Computed values

According to r2SCAN meta-GGA, a Zn atom (bonded to 4 O; 3.75 Å from the defect) at interstitial H (charge -1; as H on metal; nearest metals Ga at 1.5 Å, In at 2.3 Å, Ga at 3.4 Å, Ga at 3.7 Å and Zn at 3.8 Å) in amorphous In-Ga-Zn oxide (In:Ga:Zn = 3:2:1) (remark: such values missed their lab check; a learned potential made the glass; usually not the lowest form at this charge; includes a lasting rearrangement of the glass) has a ⁶⁷Zn NMR quadrupolar coupling parameter C_Q of -15.8 MHz and a η (EFG) of 0.15.
At the LAK on r2SCAN geometries level, GaAs (F-43m) with Mn on 3.12% of the Ga sites (6.9×10²⁰ cm⁻³) (periodic array of neutral dopants, at the undoped r2SCAN lattice, site symmetry -43m, no spin-orbit coupling) (remark: not checked against measurements) shows an impurity scattering potential for holes (rms matrix element times cell volume) at q = 0.55 Å⁻¹ and 0.27 eV from the valence band edge of 110 eV Å³.
According to PBEsol on HSE06 geometries, fluorine at the oxygen position complexed with hafnium at the silicon position in quartz (SiO2) (P3_221) (charge 0, spin 1/2, about C1 symmetry, nucleus: Si with 3 O at 1.61 to 1.62 Å, with the most spin) (remark: this charge is never the stable one; the isotropic part lacks core polarization) has a Fermi-contact hyperfine coupling a for silicon-29 of -709 MHz and an anisotropic part b of the silicon-29 hyperfine interaction (where A∥ = a + 2b) of -38.2 MHz.
At the r2SCAN meta-GGA level, Hf on In's site next to interstitial O in bixbyite In2O3 (Ia-3) (charge -1, C1 symmetry, local vibrational mode: the 3rd highest of 5, mostly of atoms other than the defect's O) (remark: its lab check passed, but had no case like this; may lie within the host's longitudinal optical band) shows a harmonic wavenumber ν̃ of 664 1/cm, a harmonic vibrational frequency (80-site supercell, single k-point) of 687 1/cm and a harmonic LVM frequency with the defect's ¹⁶O replaced by ¹⁸O of 660 1/cm.